reaction Ir(C2H4)2(acac)* → Ir(C2H4)(acac)* + C2H4* on Ir(111) precovered with 23.0 B per nm², 1.61 nm² cell, acac: acetylacetonate by RPBE//rev-vdW-DF2 (remark: the layer has a lower arrangement that the search missed; the search may have missed a lower arrangement of the layer; DFT didn't follow the whole path; the clean surface's value is doubtful; it binds differently on the clean surface) -> transition-state destabilization relative to the clean surface, both energies referenced to the gas (positive = less stable) -0.10 eV
reaction (CH3)2NNH2* → N(CH3)2* + NH2* on Rh(111) precovered with 2.5 Me-amd per nm², 1.57 nm² cell, Me-amd: N,N'-dimethylacetamidinate by rev-vdW-DF2 (remark: this method missed its lab check on clean surfaces' barriers; the clean surface's cell may differ in width) -> transition-state destabilization relative to the clean surface, both energies referenced to the gas (positive = less stable) 0.69 eV
the reaction H2* → 2 H* on Si-terminated Mo3Si(110) precovered with 8.9 Si per nm², 1.35 nm² cell by RPBE//rev-vdW-DF2 (remark: DFT didn't follow the whole path; it binds differently on the clean surface) -> transition-state destabilization relative to the clean surface, both energies referenced to the gas (positive = less stable) 0.46 eV
reaction Pt(CH3)3(Cp)* → Pt(CH3)3* + (Cp)* on Si-terminated PtSi(011) (axes b < a < c) precovered with 5.7 Cl per nm², surface cell area 1.58 nm² by optB88-vdW//rev-vdW-DF2 (remark: the same calculation in rev-vdW-DF2 missed its lab check on clean surfaces' barriers; the surface itself rearranges; the layer rearranges into a higher form than its reference, and a lower one may exist; the clean surface's value is doubtful; DFT didn't follow the whole path; it binds differently on the clean surface) -> transition-state destabilization relative to the clean surface, both energies referenced to the gas (positive = less stable) 0.59 eV
reaction ScCp2Cl* → ScCpCl* + (Cp)* on Al/Sc-terminated Al3Sc(111) precovered with 6.9 CH3 per nm², surface cell area 2.03 nm² by optB88-vdW//rev-vdW-DF2 (remark: the same calculation in rev-vdW-DF2 missed its lab check on clean surfaces' barriers; the barrier may be far too high, as the path may not begin at the reactant's lowest pose; DFT didn't follow the whole path; it binds differently on the clean surface; the clean surface's value is doubtful) -> transition-state destabilization relative to the clean surface, both energies referenced to the gas (positive = less stable) 2.02 eV
the reaction MoCp(CO)2(NO)* + O* → Mo(CO)2(NO)* + cyclo[CH(O)CHCHCHCH]* on Mo(321) precovered with 10.8 O per nm², 1.67 nm² cell by r²SCAN+rVV10//rev-vdW-DF2 (remark: the same calculation in rev-vdW-DF2 missed its lab check on clean surfaces' barriers; the surface itself rearranges; the layer rearranges into a higher form than its reference, and a lower one may exist; only an estimate, as no saddle converged; the clean surface's cell may differ in width; the clean surface's value is doubtful) -> transition-state destabilization relative to the clean surface, both energies referenced to the gas (positive = less stable) 3.39 eV
reaction Ni(Me-amd)2* → Ni(CH3NC(CH3)NCH2)(Me-amd)* + H* on Ni/Si-terminated NiSi(111) precovered with 2.6 Si per nm², 1.54 nm² cell, Me-amd: N,N'-dimethylacetamidinate by optB88-vdW//rev-vdW-DF2 (remark: the same calculation in rev-vdW-DF2 missed its lab check on clean surfaces' barriers; the saddle has no imaginary mode on a rigid slab; DFT didn't follow the whole path; it binds differently on the clean surface) -> transition-state destabilization relative to the clean surface, both energies referenced to the gas (positive = less stable) 2.09 eV
the reaction Ru(PF3)5* → Ru(PF3)4* + PF3* on Ru(0001) precovered with 5.7 NH per nm², 1.59 nm² cell by rev-vdW-DF2 (remark: this method missed its lab check on clean surfaces' barriers; only an estimate, as no saddle converged; the clean surface's value is doubtful) -> transition-state destabilization relative to the clean surface, both energies referenced to the gas (positive = less stable) 0.53 eV